First-principles data

compound & symmetry & system & functional & result \\
\hline
Hf2CSn MAX phase & P63/mmc & +6.75% shear strain between [1-100] and [0001] & hybrid DFT (HSE06) & density of states within about 0.2 eV of the Fermi energy 0.296 states/eV per atom; total energy per atom referenced to zero strain 25.56 meV per atom; τ 6.777 GPa \\
cubic TaNiCuAl & F-43m, cubic & - & SCAN & density of states within about 0.2 eV of the Fermi energy 0.422 states/eV per atom; mean Fermi speed 4.869 10⁵ m/s \\
rhombohedral V2Zn2C & R-3m, rhombohedral & - & r2SCAN+D3(BJ)-ATM & density of states within about 0.2 eV of the Fermi energy 0.542 states/eV per atom \\
tetragonal YAu2Si2 & I4/mmm, tetragonal & - & DFT (r2SCAN) & density of states within about 0.2 eV of the Fermi energy 0.224 states/eV per atom; GH 49.20 GPa; E_Hill 130.8 GPa; elastic stiffness c11 186.8 GPa; elastic stiffness c12 74.27 GPa; elastic stiffness c13 109.2 GPa \\
Ti2MoPd & P4/mmm & - & DFT (r2SCAN) & density of states within about 0.2 eV of the Fermi energy 0.650 states/eV per atom; mean Fermi speed 3.485 10⁵ m/s; isotropically averaged Drude plasma energy 4.318 eV; ωp (basal plane) 4.608 eV; ωp ∥ c 3.669 eV; product of resistivity and electron mean free path, averaged over directions 12.23 10⁻¹⁶ Ω m² \\
tetragonal Ba2Sr2Cu & P4/mmm, tetragonal & - & AM05 & density of states within about 0.2 eV of the Fermi energy 0.951 states/eV per atom \\
Rb4SnP2 & R-3m & - & hybrid DFT (HSE06) & density of states within about 0.2 eV of the Fermi energy 0.878 states/eV per atom; GH 6.14 GPa; E_Hill 15.40 GPa; elastic stiffness c11 23.63 GPa; elastic stiffness c12 9.62 GPa; elastic stiffness c13 5.04 GPa \\
cubic Cu7Si & Fm-3m, cubic & [110] axis strained uniaxially by -1% & DFT-PBEsol & density of states within about 0.2 eV of the Fermi energy 0.276 states/eV per atom; total energy per atom referenced to zero strain 0.693 meV per atom; uniaxial stress σ (positive in tension) -1.953 GPa \\
monoclinic Ir2Rh2Cu & Cm, monoclinic & at a pressure of 5 GPa & DFT-PBEsol & density of states within about 0.2 eV of the Fermi energy 0.952 states/eV per atom \\
orthorhombic Rh2CdHg3 & Cmmm, orthorhombic & - & HISS+SOC & density of states within about 0.2 eV of the Fermi energy 0.237 states/eV per atom \\
cubic IrRhIn2 & Fm-3m, cubic & - & DFT (r2SCAN) & density of states within about 0.2 eV of the Fermi energy 0.543 states/eV per atom; mean Fermi speed 4.103 10⁵ m/s; isotropically averaged Drude plasma energy 4.912 eV; product of resistivity and electron mean free path, averaged over directions 14.21 10⁻¹⁶ Ω m² \\
hexagonal Hf4GaSnN2 & P-6m2, hexagonal & - & SCAN+rVV10 & density of states within about 0.2 eV of the Fermi energy 0.380 states/eV per atom \\